WAg₅Zn₄ [#123]
functional: r2SCAN+rVV10
DOS near E_F (about ±0.2 eV): 0.349 states/eV per atom